Computed values

A neutral N interstitial defect in Ba$_4$In$_2$O in P2$_1$/m (28-atom cell, from the pure elements) was studied in r2SCAN, where its formation energy equals -0.87 eV.

Within PET-OMat-S (machine-learned potential), a neutral vacancy on the Mn sublattice in CeMnSi in P4/nmm (24-atom cell, from the pure elements) is found to have a formation energy of 1.28 eV.

A neutral native Bi interstitial in Ba$_4$BiSe$_2$ in I4$_1$/amd (28-atom cell, from the pure elements) was studied in PBEsol, where its formation energy equals -1.08 eV.

A neutral vacancy on the Ta sublattice (site 2 of 2) in Ta$_2$NbV$_3$N$_6$ in P$\bar{6}$ (36-atom cell, from the pure elements) was studied in PET-MAD-S 1.6 (machine-learned potential), where its formation energy equals 4.76 eV.

Within HSE06, a neutral Zn-on-Ti antisite (14-fold site) in Ti4ZnN2 in Cmcm (42-atom cell, from the pure elements) (remark: doubtful: it includes the strain energy of another functional's geometry) is found to have a formation energy of 2.14 eV.

A neutral vacancy on the Al sublattice (next to 8 Al, 2 Nb and 2 Ti) in TiNbAl$_6$ in C2/m (24-atom cell, from the pure elements) was studied in WC (remark: doubtful: it includes the strain energy of another functional's geometry), where its formation energy equals 2.54 eV.

Within r2SCAN, a neutral Zr-on-Ge antisite defect in ZrNbGe$_2$Sb$_2$ in P4mm (24-atom cell, from the pure elements) is found to have a formation energy of 1.81 eV.

Within HSE06, a neutral vacancy on the Y sublattice (site 2 of 2) in Y$_8$Si$_5$As in I$\bar{4}$ (28-atom cell, from the pure elements) (remark: doubtful: it includes the strain energy of another functional's geometry) is found to have a formation energy of 2.96 eV.